DFT results

[transition-state theory on HSE06-D3(BJ)//r2SCAN+rVV10] α-cristobalite SiO2(101) at a hydroxyl coverage of 4.9 nm⁻² (one OH per silanol Si), reaction B-O-H* + Ti(OMe)4 → B-O-Ti(OMe)3* + MeOH (next cycle's ligand exchange; following O-H* + BCl3 → O-BCl2* + HCl and then O-BCl2* + H2O → O-BCl(OH)* + HCl and then O-BCl(OH)* + H2O → O-B(OH)2* + HCl; the grafted B is bonded to one O of the surface), A_cell = 1.63 nm² (remark: r2SCAN+rVV10 missed its lab check on barriers; the products lie above the transition state): log10 of the rate constant of crossing the barrier in s⁻¹ (from the adsorbed state, 100 °C) = 5.7, log10 of the rate constant of crossing the barrier in s⁻¹ (from the adsorbed state, 200 °C) = 7.1, log10 of the rate constant of crossing the barrier in s⁻¹ (from the adsorbed state, 300 °C) = 8.1, log10 of the rate constant of crossing the barrier in s⁻¹ (from the adsorbed state, 400 °C) = 8.7
[transition-state theory on HSE06-D3(BJ)//r2SCAN+rVV10 with a ωB97M-V cluster correction] β-Si3N4(0001) surface with 6.0 NH2/nm² and 6.0 NH/nm², reaction N-H* + Ti(OEt)4 → N-Ti(OEt)3* + EtOH (first ligand exchange), A_cell = 1.50 nm² (remark: r2SCAN+rVV10 missed its lab check on barriers; the products lie above the transition state): log10 of the rate constant of crossing the barrier in s⁻¹ (from the adsorbed state, 100 °C) = 3.8, log10 of the rate constant of crossing the barrier in s⁻¹ (from the adsorbed state, 200 °C) = 5.7, log10 of the rate constant of crossing the barrier in s⁻¹ (from the adsorbed state, 300 °C) = 7.0, log10 of the rate constant of crossing the barrier in s⁻¹ (from the adsorbed state, 400 °C) = 7.9
[transition-state theory on rev-vdW-DF2//r2SCAN+rVV10] α-Al2O3(0001) bearing 15.3 bridging OH per nm² (hydroxylated), reaction O-SiH3* + H2O → O-SiH2(OH)* + H2 (co-reactant's ligand exchange; following O-H* + SiH3(NiPr2) → O-SiH3* + HNiPr2; the grafted Si is bonded to one O of the surface), A_cell = 1.37 nm² (remark: r2SCAN+rVV10 missed its lab check on barriers): log10 of the rate constant of crossing the barrier in s⁻¹ (from the adsorbed state, 300 °C) = -1.8, log10 of the rate constant of crossing the barrier in s⁻¹ (from the adsorbed state, 400 °C) = 0.1
[transition-state theory on HSE06-D3(BJ)//r2SCAN+rVV10 with a ωB97M-V cluster correction] Si(111), with one F on each top Si atom, etch step (*Si)SiF3 + Br(g) → *Si• + SiBrF3(g) (Br• breaking the last Si-Si back bond; once the site has reacted with 2 F2), 1.15 nm² cell (remark: r2SCAN+rVV10 missed its lab check on barriers; an adsorbed atom starts beneath the surface; its electronic state is in doubt; semilocal DFT tends to lower or remove radicals' barriers): log10 of the rate constant of crossing the barrier in s⁻¹ (from the adsorbed state, 25 °C) = 3.7
[transition-state theory on HSE06-D3(BJ)//r2SCAN+rVV10] (100)-oriented Si0.5Ge0.5 with every surface dimer passivated as Si–OH and Ge–H, on alternate sides of the dimer row, etch step (*Ge)2(*GeH)Si(OH) + HF(g) + HF(g) → (*Ge)(*GeH)SiF(OH) + *GeH + HF(g) (HF breaking the Si-Ge back bond, with a second HF as the proton's relay), Si site with initial bond lengths Si-O 1.66 Å and Si-Ge 2.39, 2.39, 2.46 Å, breaking the 2.39 Å bond, 1.22 nm² cell (remark: r2SCAN+rVV10 missed its lab check on barriers; one random arrangement of the alloy): log10 of the rate constant of crossing the barrier in s⁻¹ (from the adsorbed state, 25 °C) = -12.9, log10 of the rate constant of crossing the barrier in s⁻¹ (from the adsorbed state, 250 °C) = -1.9, log10 of the rate constant of crossing the barrier in s⁻¹ (from the adsorbed state, 600 °C) = 3.9
[transition-state theory on ωB97M-V//r2SCAN+rVV10] GaAs(100)(2×2) whose outermost As dimers each bear a single H, etch step *Ga + *AsH + HF(g) + H2O(g) → *Ga-F + *AsH-H + H2O(g) (HF splitting its H-F bond over Ga and AsH, with H2O as the proton's relay), 1.28 nm² slab cell (remark: not checked against measurements): log10 of the rate constant of crossing the barrier in s⁻¹ (from the adsorbed state, 25 °C) = -7.4, log10 of the rate constant of crossing the barrier in s⁻¹ (from the adsorbed state, 250 °C) = 0.6, log10 of the rate constant of crossing the barrier in s⁻¹ (from the adsorbed state, 600 °C) = 4.8
[transition-state theory on r2SCAN+rVV10] hydroxylated monoclinic HfO2 (-111) with terminal OH, bridging OH and H2O densities of 2.3, 2.3 and 2.3 nm⁻² respectively, reaction O-H* + TiCl4 → O-TiCl3* + HCl (first ligand exchange), A_cell = 1.31 nm² (remark: this method missed its lab check on barriers; a lower path may exist; other bonds change too): log10 of the rate constant of crossing the barrier in s⁻¹ (from the adsorbed state, 100 °C) = 0.5, log10 of the rate constant of crossing the barrier in s⁻¹ (from the adsorbed state, 200 °C) = 3.0, log10 of the rate constant of crossing the barrier in s⁻¹ (from the adsorbed state, 300 °C) = 4.7, log10 of the rate constant of crossing the barrier in s⁻¹ (from the adsorbed state, 400 °C) = 5.8
[transition-state theory on rev-vdW-DF2//r2SCAN+rVV10] F-covered monoclinic ZrO2(-111), 18.0 F atoms/nm², ligand transfer F* + AlH(CH3)2 → H* + AlF(CH3)2, which hands H to a top Zr atom (originally bonded to 5 F and 3 O), 1.33 nm² slab cell (remark: r2SCAN+rVV10 missed its lab check on barriers; a higher saddle may lie on the way; a lower path may exist; the products lie above the transition state; the saddle may be that of another motion; the starting site has a lower form; the surface is metastable, as it has a lower form): log10 of the rate constant of crossing the barrier in s⁻¹ (from the adsorbed state, 150 °C) = 4.5, log10 of the rate constant of crossing the barrier in s⁻¹ (from the adsorbed state, 250 °C) = 6.0, log10 of the rate constant of crossing the barrier in s⁻¹ (from the adsorbed state, 350 °C) = 7.0
[transition-state theory on RPBE//r2SCAN+rVV10] hydroxyl-covered β-Ga2O3(010) surface bearing 5.8 terminal and 5.8 bridging OH groups nm⁻², reaction O-H* + O-ZnEt* → (O)2Zn* + C2H6 (later ligand exchange; following O-H* + ZnEt2 → O-ZnEt* + C2H6; the grafted Zn is bonded to one O and two OH of the surface), in-plane supercell area 1.37 nm² (remark: r2SCAN+rVV10 missed its lab check on barriers; a higher saddle may lie on the way): log10 of the rate constant of crossing the barrier in s⁻¹ (100 °C) = -6.5, log10 of the rate constant of crossing the barrier in s⁻¹ (200 °C) = -2.5, log10 of the rate constant of crossing the barrier in s⁻¹ (300 °C) = 0.0, log10 of the rate constant of crossing the barrier in s⁻¹ (400 °C) = 1.9
[transition-state theory on RPBE//r2SCAN+rVV10] Ge(110) with a monolayer of H (one on each outermost Ge atom), etch step (*Ge)(*GeH)2Ge(NH2) + HCl(g) → (*Ge)(*GeH)GeCl(NH2) + *GeH2 (HCl breaking the Ge-Ge chain bond), A_cell = 1.36 nm² (remark: r2SCAN+rVV10 missed its lab check on barriers; a higher saddle may lie on the way; a proton is already shared or passed in the adsorbed state): log10 of the rate constant of crossing the barrier in s⁻¹ (from the adsorbed state, 25 °C) = -19.2
[transition-state theory on RPBE//r2SCAN+rVV10] (10-10) face of GaN with all outermost Ga singly NH2-terminated and all outermost N singly H-terminated, reaction N-H* + AlMe3 → N-AlMe2* + CH4 (first ligand exchange), A_cell = 0.99 nm² (remark: r2SCAN+rVV10 missed its lab check on barriers): log10 of the rate constant of crossing the barrier in s⁻¹ (from the adsorbed state, 100 °C) = -0.2, log10 of the rate constant of crossing the barrier in s⁻¹ (from the adsorbed state, 200 °C) = 2.5, log10 of the rate constant of crossing the barrier in s⁻¹ (from the adsorbed state, 300 °C) = 4.3, log10 of the rate constant of crossing the barrier in s⁻¹ (from the adsorbed state, 400 °C) = 5.5